Calculations on a Ga atom (bonded to 5 O at 1.86 to 2.06 Å) (the lower in coupling of 2 such) in amorphous oxide of In and Ga in the atomic ratio 1:2 (quenched, defect-free, sample ID 1) with LAK on r²SCAN geometries (remark: such values missed their lab check; a learned potential made the glass) yield a ⁷¹Ga quadrupole coupling C_Q (eQV_zz/h) of -21.8 MHz.